## Rb2AuI (R-3m, no. 166)
DFT (r2SCAN) results
formation energy: -1.05 eV per atom

## NiCu3Ga2 (P-3m1, no. 164)
RPA@r²SCAN results
formation energy: 0.04 eV per atom

## RhPtAl2 (Cmmm, no. 65)
N12 results
formation energy: -0.99 eV per atom

## Ta3AgAu2 (C2/m)
hybrid DFT (HSE06) results
formation energy: 0.12 eV per atom

## In4GaPAs4 (Imm2)
DFT (LDA) results
remark: doubtful: it includes the strain energy of another functional's geometry
formation energy: -0.21 eV per atom

## Ti2PtAl3 (Cmmm, no. 65)
TM results
formation energy: -0.65 eV per atom

## TaW3 (Cmcm)
r²SCAN+SOC results
formation energy: -0.09 eV per atom

## CdSnSe2 (P4/mmm, no. 123)
SCAN+rVV10 results
formation energy: -0.46 eV per atom

## CsMg4P3 (P4/mmm, no. 123)
DFT (r2SCAN) results
formation energy: -0.82 eV per atom

## Mg5ZnSe2Te4 (P3m1)
SCAN+rVV10 results
formation energy: -1.01 eV per atom

## Y2CuGa (Fm-3m, no. 225)
WC results
remark: doubtful: it includes the strain energy of another functional's geometry
formation energy: -0.44 eV per atom

## Ag2TeI6 (P-31m)
rVV10 results
formation energy: -0.50 eV per atom

## RhPt5 (C2/m)
DFT (LDA) results
formation energy: 0.00 eV per atom

## Sn2Bi2Te5 (P-3m1, no. 164)
DFT (PBEsol) results
remark: doubtful: it includes the strain energy of another functional's geometry
formation energy: -0.25 eV per atom

## NiZnGa (Pmmm, no. 47)
hybrid DFT (HSE06) results
formation energy: -0.31 eV per atom

## NiGe (P4/nmm, no. 129)
r²SCAN+rVV10 results
formation energy: -0.17 eV per atom

## AgLaPt (P4/nmm, no. 129)
BLYP results
remark: doubtful: it includes the strain energy of another functional's geometry
formation energy: -0.87 eV per atom

## Hf3TaO (Pm-3m, no. 221)
SOGGA results
formation energy: -1.08 eV per atom

## HgZn2SSe2 (Imm2)
PET-OMat-S+D3(BJ) (machine-learned potential) results
formation energy: -0.52 eV per atom

## ZrWGe2Si2 (C2/m)
PET-OMAD-S (machine-learned potential) results
formation energy: -0.31 eV per atom

## Nb2AlC (R3m)
DFT (r2SCAN) results
formation energy: -0.62 eV per atom

## Cs4Ba3SrAs2Sb2 (Fmm2, no. 42)
DFT (PBEsol) results
formation energy: -0.77 eV per atom

## BaGa3Si (I4mm, no. 107)
hybrid DFT (HSE06) results
remark: doubtful: it includes the strain energy of another functional's geometry
formation energy: -0.39 eV per atom

## Tl4H3F (I4/mmm, no. 139)
DFT (PBEsol) results
formation energy: -0.06 eV per atom